First-principles data

1. trigonal MgBiKI6 (space group P312, no. 149): r2SCAN+rVV10 shifted to the HSE06 gap long-wavelength refractive index 2.19, electronic contribution to the dielectric constant 4.78, index of refraction n for 589 nm light 2.34, birefringence in the long-wavelength limit 0.066, birefringence Δn at 589 nm 0.092, reciprocal dispersive power 9.6
2. tetragonal Sn6Fe4La (space group I-42m, no. 121): r²SCAN G 24.6 GPa, elastic modulus (E) 66.7 GPa, Poisson ratio 0.35, theoretical density 7.67 g/cm3, inverse volume compressibility 75.3 GPa, universal anisotropy index A^U 5.3
3. zinc-blende indium monobismuthide: r2SCAN+rVV10 electron occupation of the 5s subshell per indium atom 1.2, In 5s-band center vs. E_F (occupied states) -5.61 eV, electron occupation of the 5p subshell per indium atom 1.8, electron occupation of the 6s subshell per bismuth atom 1.6, Bi 6s-band center vs. E_F (occupied states) -11.01 eV, electron occupation of the 6p subshell per bismuth atom 3.4
4. monoclinic Ba2VO7P (space group Cm, no. 8): r2SCAN+SOC VB spin splitting 0.00 meV, spin splitting Δ_CB 0.00 meV